Calculated properties

We ran DFT (PBE) on Al₂PAs (No. 115) (sheared by +4.5% between the [001] and [110] axes) and found that its nearest-neighbor distance averaged over all atoms is 2.410 Å, its shortest bond length from As to its first coordination sphere is 2.448 Å and its first-shell As bond distance (max.) is 2.480 Å.

We ran DFT (PBEsol) on stannite Cu₂HgSiTe₄ (No. 121) ((001)-plane biaxial strain: -3.6%, cell clamped out of plane) and found that its nearest-neighbor distance averaged over all atoms is 2.515 Å, its shortest bond length from Hg to its first coordination sphere is 2.749 Å and its first-shell Hg bond distance (max.) is 2.749 Å.

When InGaSe3 (R32) (on the lattice of InGaS3) is calculated with DFT (PBE), the nearest-neighbor distance averaged over all atoms is 2.505 Å and the Se-site bond length averaged over the 4 nearest neighbours is 2.580 Å.

We ran DFT (PBEsol) on NbTi₃C₂Si₂ (No. 25) ((010)-plane biaxial strain: +1%, cell clamped out of plane) and found that its nearest-neighbor distance averaged over all atoms is 2.276 Å and its first-shell Si bond distance (max.) is 3.008 Å.

We ran DFT (PBE) on GaP (No. 186) (keeping the GaAs lattice) and found that its nearest-neighbor distance averaged over all atoms is 2.484 Å and its P-site bond length averaged over the 4 nearest neighbours is 2.488 Å.

When HfPtS2Se2 (P2/m) (+1.12% shear strain between [001] and [010]) is calculated with PBE+D3(BJ), the nearest-neighbor distance averaged over all atoms is 2.491 Å, the shortest bond length from Hf to its first coordination sphere is 2.545 Å and the first-shell Hf bond distance (max.) is 2.658 Å.

When Ta₂O₅ (No. 55) ((001)-plane biaxial strain: -3%, cell clamped out of plane) is calculated with DFT (PBEsol), the nearest-neighbor distance averaged over all atoms is 1.860 Å, the shortest bond length from O to its first coordination sphere is 1.814 Å and the first-shell O bond distance (max.) is 2.019 Å.

We ran DFT (PBE) on TaNb₆C₇ (No. 187) (keeping the TaNb₆N₇ lattice) and found that its nearest-neighbor distance averaged over all atoms is 2.235 Å and its C-site bond length averaged over the 6 nearest neighbours is 2.236 Å.

We ran DFT (PBE) on Li₂Cr₃NbO₈ (No. 166) (keeping the Li₂Ti₃NbO₈ lattice) and found that its nearest-neighbor distance averaged over all atoms is 2.013 Å and its Cr-site bond length averaged over the 6 nearest neighbours is 2.029 Å.

When Rb2K3Cl5 (C2/m) (+2.4% biaxial strain in the (010) plane, other dimensions held) is calculated with DFT (PBEsol), the nearest-neighbor distance averaged over all atoms is 3.279 Å, the shortest bond length from Rb to its first coordination sphere is 3.340 Å and the first-shell Rb bond distance (max.) is 3.444 Å.

When VWC₂ (No. 166) (keeping the TaWC₂ lattice) is calculated with DFT (PBEsol), the nearest-neighbor distance averaged over all atoms is 2.188 Å and the V-site bond length averaged over the 6 nearest neighbours is 2.180 Å.

We ran DFT (PBEsol) on LiPbH3 (Pm-3m) (on the lattice of LiBaH3) and found that its nearest-neighbor distance averaged over all atoms is 2.143 Å and its Pb-site bond length averaged over the 12 nearest neighbours is 2.799 Å.